First-principles data

Mg₄NbRh₄Sc (Cmmm), (010) facet
functional: learned potential, on a structure that it relaxed and DFT didn't
CO adsorption energy E_ads by machine-learned force field (MLFF-optimised geometry, not re-optimised with DFT): -0.36 eV

CoNi3Ge4 (Pm), (011) surface
functional: learned potential, on a structure that it relaxed and DFT didn't
CO adsorption energy E_ads by machine-learned force field (MLFF-optimised geometry, not re-optimised with DFT): -1.27 eV

AlRu₂Ti (Pmma), (001) facet
functional: learned potential, on a structure that it relaxed and DFT didn't
CO adsorption energy E_ads by machine-learned force field (MLFF-optimised geometry, not re-optimised with DFT): -1.83 eV